Compound; System; Functional; Remark; ΔEB(O 1s, initial state) with respect to the pristine-film O average [eV]; Initial-state O 1s core-level shift (CLS) from the same atom's binding energy in the pristine structure [eV]
a-InGaZnO₄ cooled at a rate of 270 × 10¹² K/s; "O atom (bonded to 2 In and 1 Ga; to 3 In and 1 Ga without the defect; 3.08 Å from the defect) at an O vacancy (charge +2; the missing O was bonded to 2 In and 1 Ga; nearest metals Ga at 2.1 Å, In at 2.4 Å, In at 2.8 Å, Ga at 3.5 Å and In at 3.8 Å)"; DFT-r2SCAN; "not checked against measurements; a learned potential made the glass; includes a lasting rearrangement of the glass; without the cell's charged background, about 0.2 eV higher per unit of positive charge; with the core hole its sign may differ"; 0.39; 0.35